ScCuS2 in P-421m; MACE-MPA-0 (machine-learned potential); formation energy per atom -1.27 eV per atom
LiCuInAlSe₄ in I-4, No. 82; r2SCAN; formation energy per atom -0.90 eV per atom
SrGaInS₄ in P4/nbm, No. 125; r2SCAN; formation energy per atom -1.28 eV per atom
Ge₃C in R3m, No. 160; SCAN (remark: doubtful: it includes the strain energy of another functional's geometry); formation energy per atom 0.58 eV per atom
Sr₂Sb₅As in Cm, No. 8; HSE06 (remark: doubtful: it includes the strain energy of another functional's geometry); formation energy per atom -0.52 eV per atom
Ca₂FeO₃ in Immm, No. 71; r²SCAN+rVV10 (remark: not the ground state); formation energy per atom -2.56 eV per atom
CsRbLi₂Se₂ in P4mm, No. 99; PET-OMat-S (machine-learned potential); formation energy per atom -1.19 eV per atom
VCr₂SiC₄ in P3m1, No. 156; HSE06; formation energy per atom 0.47 eV per atom
PbSe2 in I4/mcm; PET-MAD-S 1.6 (machine-learned potential); formation energy per atom -0.41 eV per atom
Ta₃Pb in Cmcm, No. 63; r2SCAN; formation energy per atom 0.21 eV per atom
Ac4N2O3 in C2/m; r2SCAN; formation energy per atom -2.47 eV per atom
Ti₄CN₃ in P2/m, No. 10; r2SCAN; formation energy per atom -1.57 eV per atom
Ca₅Bi₂O₂ in P4/mmm, No. 123; optB86b-vdW; formation energy per atom -1.93 eV per atom
BaSr₂AlO in P4/mmm, No. 123; HSE06; formation energy per atom -1.12 eV per atom
Bi₃AlTe₆ in R3m, No. 160; r²SCAN+D3(BJ); formation energy per atom -0.28 eV per atom
Cu₂ZnPbSe₄ in I-4, No. 82; PET-OMat-S (machine-learned potential); formation energy per atom -0.33 eV per atom